Calculated properties

formula	system	theory	remark	ballistic conductance per unit area across the (001) plane [×10¹⁵ S/m²]	ballistic conductance per unit area across the (100) plane [×10¹⁵ S/m²]	ballistic conductance per unit area across the (110) plane [×10¹⁵ S/m²]	ballistic conductance per unit area across the (101) plane [×10¹⁵ S/m²]	ballistic conductance per unit area across the (111) plane [×10¹⁵ S/m²]	ballistic conductance per area, mean over all planes [×10¹⁵ S/m²]
D022 Al3V	Strukturbericht D0_22	r²SCAN+SOC	not checked against measurements	0.0946	0.0704	0.0673	0.0775	0.0726	0.0804